First-principles data

| compound | symmetry | case | theory | remark | E_surf [J m⁻²] | experimental value |
|---|---|---|---|---|---|---|
| Al5P2As3 | Cm | (010) surface, 7.9 Å film | PBEsol | - | 0.86 | - |
| TiNbCN | R3m | (11-20)-oriented surface, 6.1 Å film | PBE | doubtful: it includes the strain energy of another functional's geometry | 2.90 | - |
| GaBSb2 | R3m | (11-20)-oriented surface, 4.0 Å film | PET-OMAD-S (machine-learned potential) | - | 0.49 | - |
| Ru2CoNi | Pmmm | (110) surface, 8.4 Å film | PBEsol | - | 2.51 | - |
| magnesium metasilicate | C2/m | (001)-oriented surface, 5.5 Å film | PBEsol | - | 1.31 | - |
| MgS2 | R-3m | (11-20)-oriented surface, 5.9 Å film | rVV10 | doubtful: it includes the strain energy of another functional's geometry | 0.77 | - |
| Mo3Sn | P6_3/mmc | (0001)-oriented surface, 9.3 Å film | PET-OMat-S (machine-learned potential) | - | 1.54 | - |
| dihafnium sulfide | P6_3/mmc | (10-10)-oriented surface, 11.7 Å film | PET-OMat-S (machine-learned potential) | - | 1.86 | - |
| L10 NiFe | P4/mmm | (110)-oriented surface, 8.7 Å film | PBEsol | - | 2.80 | - |
| InAlAsSb | R3m | (11-20)-oriented surface, 6.5 Å film | SevenNet-0 (machine-learned potential) | - | 0.34 | - |
| Cu2GaBS4 | I-4 | (100)-oriented surface, 10.2 Å film | PET-MAD-S 1.6 (machine-learned potential) | - | 1.08 | - |
| alpha-cristobalite SiO2 | P41212 | (100) surface, 5.1 Å film | non-SCC DFTB (tight binding) | - | 0.88 | SiO2 (amorphous): mean surface energy = 0.259 J/m² (296 K, surface in air, HF solution calorimetry) |
| FeSi-type RuGe | - | (001)-oriented surface, 7.2 Å film | PBEsol | - | 1.94 | - |
| KO3Cl phase II | R3m | (11-20) surface, 8.6 Å film | r²SCAN+D3(BJ) | - | 0.27 | - |
| rock-salt SnTe | Fm-3m | (001) surface, 12.5 Å film | LDA | doubtful: it includes the strain energy of another functional's geometry | 0.29 | - |
| MnP-type zirconium monotelluride | - | (010)-oriented surface, 5.6 Å film | LDA | - | 1.20 | - |
| carborundum | P6_3/mmc | (10-10)-oriented surface, 12.4 Å film | LDA (VWN) | doubtful: it includes the strain energy of another functional's geometry | 3.46 | SiC (phase not stated): mean surface energy = 2.8 J/m² (ceramic) |
| Pb2SnSe3 | P-3m1 | (11-20)-oriented surface, 4.3 Å film | PET-MAD-S 1.6 (machine-learned potential) | - | 0.20 | - |
| NbRuAl2 | I-4m2 | (100)-oriented surface, 3.9 Å film | PBE | doubtful: it includes the strain energy of another functional's geometry | 1.73 | - |
| wurtzite AgBr | P63mc | (11-20) surface, 8.7 Å film | LDA | - | 0.11 | - |
| TiMoN2 | P-6m2 | (11-20)-oriented surface, 5.7 Å film | PET-OMAD-S (machine-learned potential) | - | 2.31 | - |
| InAl2P3 | Imm2 | (100)-oriented surface, 7.9 Å film | r2SCAN | - | 0.91 | - |
| CsCl-type TiOs | - | (110)-oriented surface, 8.7 Å film | PBEsol | - | 3.19 | - |
| In3Ga2P3As2 | R3m | (11-20)-oriented surface, 8.2 Å film | MACE-MPA-0 (machine-learned potential) | - | 0.50 | - |